First-principles data

HfNScTi (P-3m1) by PET-MAD-S 1.6 (machine-learned potential) → wavenumber of the lowest-lying optical phonon at the Brillouin zone centre (negative if imaginary) 44.20 cm^-1
C4H8I4Sn (P-42_1c) by r2SCAN+D3(BJ) → wavenumber of the lowest-lying optical phonon at the Brillouin zone centre (negative if imaginary) 16.19 cm^-1
Ti4CuNi (P4/mmm) by PBEsol → wavenumber of the lowest-lying optical phonon at the Brillouin zone centre (negative if imaginary) 113.0 cm^-1
AuIr3 (I4/mmm) by PBEsol → wavenumber of the lowest-lying optical phonon at the Brillouin zone centre (negative if imaginary) 130.7 cm^-1